Formula; Space group; Case; Theory; Result
intermetallic Ag2Cu3Al2; C2/m; -1% uniaxial strain parallel to [001]; r²SCAN; "maximum distance from Al to its first-shell neighbors 2.987 Å; average transverse strain 0.465 %"
Al4NP3; Amm2; at a pressure of 8 GPa; r²SCAN; "maximum distance from Al to its first-shell neighbors 2.239 Å; relative change in volume ΔV/V0 -6.620 %"